Simulation summary

GGA-PBEsol run on rhombohedral SrLa2TiO6 in R-3 finished: static dielectric constant = 40.7
GGA-PBEsol run on trigonal FrAu3S2 in P-3m1 finished: static dielectric constant = 8.7
r2SCAN+D3(BJ) run on Cs2La2SSe3 in P3m1, +1.5% biaxial strain in the (0001) plane finished: static dielectric constant = 11.9
GGA-PBEsol run on half-Heusler TiPtGe in F-43m, -1.5% equibiaxial strain in (110) finished: static dielectric constant = 23.6
GGA-PBEsol run on cubic Sr6SiO8 in Fm-3m finished: static dielectric constant = 16.9
GGA-PBEsol run on monoclinic LiAg2NbSe3S in Cm finished: static dielectric constant = 5.5
GGA-PBEsol run on scheelite-type BaWO4 in I41/a, +1% biaxial strain in the (001) plane finished: static dielectric constant = 9.5; vs measured: unstrained BaWO4 (I41/a): static permittivity = 8.2 (ceramic, microwave frequency, sintered)
r²SCAN run on CsInRuH6 in P312 finished: static dielectric constant = 11.8
r²SCAN run on rhombohedral TlScF6 in R-3, uniaxial [0001] strain of +3.6%, laterally clamped finished: static dielectric constant = 8.1
GGA-PBEsol run on orthorhombic Cs2CdS2 in Ibam, -1.6% equibiaxial strain in (010) finished: static dielectric constant = 9.3
r²SCAN run on KAlS2 in C2/c finished: static dielectric constant = 7.5
r²SCAN run on Ba4SnGe3O12 in P1 finished: static dielectric constant = 12.6
DFT-LDA run on cubic K2LiAlH6, at a pressure of 1.5 GPa finished: static dielectric constant = 8.0
r²SCAN run on KAlTe2 in C2 finished: static dielectric constant = 7.1
GGA-PBEsol run on monoclinic Be2SnGeP2As2 in C2 (remark: doubtful) finished: static dielectric constant = 13.8
r²SCAN run on monoclinic MgHfSiO5 in Cc, at a pressure of 4 GPa finished: static dielectric constant = 10.2
GGA-PBEsol run on monoclinic RbK2NaBr4 in P2/m finished: static dielectric constant = 7.2
GGA-PBEsol run on orthorhombic AlNbO4 in P2_12_12 finished: static dielectric constant = 49.4; vs measured: AlNbO4 (C2/m): static permittivity = 12 (ceramic, at microwave frequency)
r²SCAN run on monoclinic BeZn3Te2S2 in C2 finished: static dielectric constant = 9.6
GGA-PBEsol run on tetragonal Cs2HfCl4Br2 in I4/mmm finished: static dielectric constant = 7.2
r²SCAN run on orthorhombic TlGaAl3As5 in Imm2 (remark: doubtful) finished: static dielectric constant = 14.1
GGA-PBEsol run on monoclinic MgCdZn2Te4 in Cm (remark: doubtful) finished: static dielectric constant = 10.7
r²SCAN run on orthorhombic CsYZnSe3 in Cmcm finished: static dielectric constant = 10.7
GGA-PBEsol run on Na2LaBiS4 in P2/m, +1.5% uniaxial strain along [100], other dimensions held finished: static dielectric constant = 29.0